| formula | space group | theory | modulus of rigidity (G) [GPa] | E-modulus [GPa] |
|---|---|---|---|---|
| Ni₂CoMn₃ | P4/mmm, no. 123 | r²SCAN | 106 | 264 |